Calculated properties

* Mg₂Ba₂As₂O (P6₃/mmc, #194): r2SCAN+rVV10 ΔH_f -1.71 eV/atom
* Cu₉Zr₂Y (R-3m, #166): r²SCAN ΔH_f -0.15 eV/atom
* Sn₄Ca (Imma, #74): r²SCAN ΔH_f -0.23 eV/atom
* BaAu2Se2 (I41/amd): r2SCAN+rVV10 ΔH_f -0.97 eV/atom
* RhScO₃ (Pnma, #62): r²SCAN ΔH_f -2.35 eV/atom
* NdNi5Sn (P63/mmc): r²SCAN ΔH_f -0.29 eV/atom
* C₂₀H₂₈N₆O₆S₂ (P-1, #2): r2SCAN+rVV10 ΔH_f -0.33 eV/atom
* double perovskite YbNaCs₂Cl₆: r2SCAN+rVV10 ΔH_f -2.43 eV/atom
* Fe₂CrMgB₄ (Pmmm, #47): r²SCAN ΔH_f -0.24 eV/atom
* Mg2Fe7O12 (C2/c): r2SCAN+U ΔH_f -1.96 eV/atom
* Ir₂RhScB₂ (Cmmm, #65): r²SCAN ΔH_f -0.70 eV/atom
* Ag₆Ca₅Ba (Cmmm, #65): r²SCAN ΔH_f -0.25 eV/atom
* MnGdCl₆ (C2, #5): r2SCAN+U+rVV10 ΔH_f -1.87 eV/atom
* UCs₂OCl₅ (I4mm, #107): r2SCAN+U ΔH_f -2.36 eV/atom
* GaFe₃Si₂ (P6/mmm, #191): r²SCAN ΔH_f -0.21 eV/atom
* Sn₃Pd₂RhY₃ (P-62m, #189): r²SCAN ΔH_f -1.00 eV/atom